Calculated properties

Task: estimate the r²SCAN result for tetragonal Pd₃Sc₂Zr (P4/mmm).
Answer: lattice constant a 3.253 Å, lattice constant c 10.21 Å, density 7.691 g/cm³ and mean distance to the nearest neighbour 2.838 Å

Q: What does r²SCAN give for monoclinic Ga₂InN₄Sc (P2/m)?
A: The lattice constant a is 5.380 Å, the lattice constant b is 3.137 Å, the lattice constant c is 5.395 Å, the density is 6.864 g/cm³, the mean distance to the nearest neighbour is 2.161 Å and the β of the conventional cell is 109.3 °.

Q: What does r²SCAN give for cubic GeSn (F4̄3m)?
A: The lattice constant a is 6.129 Å, the density is 5.520 g/cm³, the mean distance to the nearest neighbour is 2.654 Å and the mean distance from Sn to its 4 nearest neighbours is 2.654 Å.

Task: estimate the HSE result for monoclinic KLi₂RbTe₄Zr (P2).
Answer: lattice constant a 6.652 Å, lattice constant b 6.629 Å, lattice constant c 7.964 Å, density 3.797 g/cm³, mean distance to the nearest neighbour 2.994 Å and β of the conventional cell 112.9 °